{"compound": "SnSSe", "space_group": "P3m1", "system": "sheet, 3 layers", "method": "LDA", "energy of cleavage [J/m2]": 0.2}
{"compound": "(111) L12 Fe3Pd surface", "space_group": "Pm-3m, No. 221", "system": "6.4 Å film", "method": "r2SCAN+rVV10", "DOS within ~0.2 eV of E_F [states/eV per atom]": 1.049, "spin polarisation in the vicinity of the Fermi level [%]": -84.31, "largest on-site spin moment [Bohr magnetons]": 3.069}
{"compound": "perovskite BaZrS3", "space_group": "Pnma", "system": "(100) surface, 10.8 Å film", "method": "AM05", "remark": "doubtful: it includes the strain energy of another functional's geometry", "surface formation energy [J/m2]": 0.6}
{"compound": "(11-20) HfSiC2 surface", "space_group": "R3m, No. 160", "system": "9.8 Å film", "method": "HSE06@PBE", "theoretical E_gap [eV]": 1.5}
{"compound": "bcc molybdenum", "system": "substitutional Ni impurity (NiMo), 1 in 32", "method": "r2SCAN", "remark": "doubtful: it includes the strain energy of another functional's geometry", "substitution energy E_sub [eV]": 0.9}
{"compound": "Ge4SSe2Te", "space_group": "Pm, No. 6", "system": "As at the Se position (AsSe) (site 1 of 2), 1 in 8", "method": "rVV10", "a-axis length [Å]": 4.554, "b-axis lattice constant [Å]": 3.934, "lattice parameter c [Å]": 11.42, "⟨d_NN⟩ (dopant site, 3-fold coordination) [Å]": 2.605, "atomic volume change ΔΩ/Ω_0 [%]": -0.350}
{"compound": "TaC (tantalum carbide)", "system": "thin (11-20)-oriented layer, about 11 Å thick", "method": "r2SCAN+SOC", "workfunction [eV]": 4.1}
{"compound": "ordered Hf0.2Ti0.8N", "space_group": "I4/m, No. 87", "system": "Zr at the Hf position (ZrHf), 25% Zr", "method": "TPSS", "DOS within ~0.4 eV of E_F [states/eV per atom]": 0.433}
{"compound": "ordered Ge0.625Si0.375", "space_group": "P1, No. 1", "system": "neutral Ge-site vacancy (VGe) (site 4 of 5), 32-atom cell, Si-rich", "method": "PET-MAD-S 1.6 (machine-learned potential)", "E_form [eV]": 3.3}
{"compound": "diamond-cubic Ge", "space_group": "Fd-3m", "method": "revTPSS", "theoretical E_gap [eV]": 0.0}
{"compound": "Mg2ZnSi2GeP6", "space_group": "Cm, No. 8", "method": "r2SCAN", "ΔH_mix relative to Mg3Si2GeP6 (P31m) and Zn3Si2GeP6 (P31m) [meV/atom]": 5.991}
{"compound": "WSnS2Se2", "space_group": "P3m1, No. 156", "system": "vanadium at the W position, 1 in 4", "method": "PBE+D3(BJ)", "DOS within ~0.4 eV of E_F [states/eV per atom]": 0.279}